- Ru3CoNi2Al6 [I4/mmm], neutral Al-on-Ru antisite (site 2 of 2), 24-atom cell, from the pure elements: DFT-PBEsol E_f 1.98 eV
- Sc3P2 [Pnma], As_P (7-fold site), 1 in 16: DFT-r2SCAN N(E) within ~0.4 eV of EF 0.678 states/eV per atom
- Ca2PdAl3 [P6_3/mmc]: r²SCAN+SOC N(E) within ~0.4 eV of EF 0.398 states/eV per atom
- BSi2P [I-42d], (110) surface, 8.8 Å film: DFT-HSE06 (remark: doubtful: the k-mesh, or the interpolation on it, may be too coarse) calculated E_gap 0.00 eV